First-principles data

Formula  Symmetry  Functional  Remark  Result
CoBi₁₇Y₆O₃₆  No. 1  r2SCAN  the magnetic order is undecided  net spin moment 0.07 μB per atom
rock-salt mercury polonide  -  r2SCAN+rVV10  -  formation energy per atom 0.01 eV per atom